{"compound": "pristine surface of amorphous Al2O3", "system": "surface Al atom (bonded to 3 O, and to C of the adsorbate; 0.2 Å below the adsorbate-free surface's top heavy atom) beside reacted GaMe3 (split into C2H6Ga (on O) and CH3 (on Al)), adsorbed at a surface density of 0.90 × 10¹⁴ per cm²", "method": "HSE06 ΔSCF on r²SCAN+rVV10 geometries", "remark": "its lab check passed, but had no case like this; one small patch, and a learned potential made the glass; other products may be lower", "ΔE_B(Al 2p3/2) relative to the substrate line [eV]": -1.01}